First-principles data

| crystal | space group | case | method | remark | result |
|---|---|---|---|---|---|
| AsCaPt (110) | Pmc2$_{1}$ | 7.8 Å film | HSE06 | - | ionization energy 3.67 eV |
| Ir$_{3}$La$_{2}$Ni | R-3m | - | PBEsol+DMFT | doubtful: differences from other cells or methods may come from unequal k-meshes, smearings or other settings | quasiparticle mass enhancement factor m*/m$_{b}$ 1.112 |
| SbScSe (110) | P4/nmm | 8.0 Å film | HSE06 | doubtful: it includes the strain energy of another functional's geometry | specific surface energy 0.47 J m-2 |
| Ti2GaGe3 | Amm2 | (110) surface, 7.7 Å film | HSE06 | - | WF 4.29 eV |
| Ta3WO6 | R3 | Hf substituting for Ta (site 3 of 3), 1 in 12 | LDA | - | density of electronic states g(E) within roughly 0.4 eV on either side of the Fermi level 0.373 states/eV per atom |
| AuLa$_{2}$Rh$_{3}$Sb$_{4}$ | P-4m2 | - | HSE06 | - | density of electronic states g(E) within roughly 0.4 eV on either side of the Fermi level 0.349 states/eV per atom |
| In$_{2}$N$_{4}$ScY (100) | I-4m2 | 7.1 Å film | PBEsol | - | E$_{vac}$ − E$_{CBM}$ 3.21 eV |
| Cs$_{2}$F$_{4}$Hg | I4/mmm | - | N12-SX | - | calculated E$_{g}$ 3.55 eV |